- BaSrCa₂O₄ [Cmmm]: TPSS (remark: doubtful) m_e* 0.56 mₑ
- MgCdHf₂O₆ [Amm2]: BEEF-vdW m_e* 0.42 mₑ
- KTlI₂ [R3m]: TASK m_e* 0.54 mₑ
- Ca₂ThTe₃S [Amm2]: r²SCAN m_e* 0.54 mₑ
- Na2SrPbBr6 [R3]: DFT-LDA m_e* 1.06 mₑ
- MgCdZn₂Te₃S [Cm]: DFT-LDA m_e* 0.10 mₑ
- Ba2CdC3N6 [C2/m]: r²SCAN m_e* 0.68 mₑ
- SrHfF₆ [R3̄m]: MS0 m_e* 0.92 mₑ
- Mg2Sb3As [C2]: HSE12s m_e* 0.22 mₑ
- NaLaSn₂O₆ [R3]: r²SCAN (remark: doubtful) m_e* 0.40 mₑ
- MgCd3Hg2Se2Te4 [P1]: DFT-LDA (remark: doubtful: the gap is so narrow that the bands may be inverted) m_e* 0.03 mₑ
- Cd₂Si₂PAs₃ [C2]: GGA-PBEsol m_e* 0.08 mₑ